Simulation summary

- monoclinic Sc6P3Sb2Bi (space group C2/m): GGA-PBEsol volume 21 Å³ per atom